CaAuIn3 (I4mm)
functional: HSE06
calculated E_g: 0.00 eV

θ-Al2O3 (C2/m), +3.6% uniaxial strain along [100], other dimensions held
functional: HSE06
calculated E_g: 6.28 eV
experiment: unstrained Al2O3 (θ, C2/m): band gap = 7.4 eV

Cr3MnSe8 (R-3m), -3% biaxial strain in the (0001) plane
functional: HSE06
calculated E_g: 0.00 eV

Sc3TiPd12 intermetallic (P-3m1)
functional: HSE06
calculated E_g: 0.00 eV

Hf3SnS5Te3 (P3m1)
functional: HSEsol
calculated E_g: 0.00 eV

Hf6VSb2 (hafnium vanadium antimonide) (P-62m), applied [1-100]–[0001] shear of +1.8%
functional: PBEsol
calculated E_g: 0.00 eV

Mo4GaTe4Se4 (F-43m), +1.5% biaxial strain in the (001) plane, other dimensions held
functional: r2SCAN
calculated E_g: 0.00 eV

CsNpAgS3 (Cmcm), +2.4% biaxial strain in the (001) plane
functional: HSE06
remark: doubtful
calculated E_g: 1.94 eV

Rb2O (Fm-3m), on the lattice of K2O
functional: AM05
calculated E_g: 2.12 eV

FeCoPd4Ni5 intermetallic (Cm), (001)-plane biaxial strain: -1.5%
functional: BEEF-vdW
calculated E_g: 0.00 eV

Sc2AsSe (Pmmn)
functional: HSE06
calculated E_g: 0.00 eV

SnSiO4 (P312), (0001)-plane biaxial strain: +3%
functional: PBEsol0
calculated E_g: 4.51 eV

Zr3TiSe8 (Cmmm), +3% uniaxial strain along [010], other dimensions held
functional: AM05
calculated E_g: 0.00 eV

B7NP6 (I-4m2)
functional: GFN1-xTB (tight binding)
calculated E_g: 2.09 eV

AgLiWO4 (silver lithium tungsten oxide) (C2), C2 ordered phase
functional: CAM-B3LYP
remark: doubtful
calculated E_g: 3.91 eV

Pt6GaGe (I-42m), +0.8% biaxial strain in the (001) plane
functional: HSE06
calculated E_g: 0.00 eV

A15 Cr3Rh, applied [110]–[001] shear of +3%
functional: r2SCAN
calculated E_g: 0.00 eV
experiment: unstrained Cr3Rh (A15, Pm-3n): band gap = 0 eV (a metal, no gap)

AuSnBi intermetallic (Fddd)
functional: r2SCAN
calculated E_g: 0.00 eV

Cu2GeSSe2 (Cmc21), applied [100]–[010] shear of +3.38%
functional: r2SCAN0
calculated E_g: 1.96 eV

Sc3Ag2Cu (P-3m1)
functional: HSE06
calculated E_g: 0.00 eV

BaPdLiGa intermetallic (R3m)
functional: PBEsol
calculated E_g: 0.00 eV

dimanganese boride (I4/mcm), (001)-plane biaxial strain: +1.5%
functional: vdW-DF2
calculated E_g: 0.00 eV
experiment: unstrained Mn2B (phase not stated): band gap = 0 eV (a metal, no gap)

SnBiSbTe4 (P21/m), keeping the GeBiSbTe4 lattice
functional: r2SCANh
calculated E_g: 0.72 eV

nickel monosilicide (Pmmn), applied [100]–[001] shear of +1.2%
functional: PBEsol
calculated E_g: 0.00 eV
experiment: unstrained NiSi (Pnma): band gap = 0 eV (metallic, no gap)